With r2SCAN+rVV10, we obtain for a surface Sn atom (bonded to 5 O, and to N of the adsorbate; 1.9 Å below the adsorbate-free surface's top heavy atom) beside the adsorbed product of the step OH* + N2H4 → NHNH2* + H2O on hydroxylated rutile SnO$_{2}$(110) with 4.7 terminal and 4.7 bridging OH per nm² (adsorbate coverage of 0.78 per nm²) (remark: the product may have lower forms) a distance from Sn to its nearest bonded O neighbour of 2.07 angstrom, a longest Sn–O bond length of 2.11 angstrom and a Sn–N bond length to the adsorbate of 2.11 angstrom.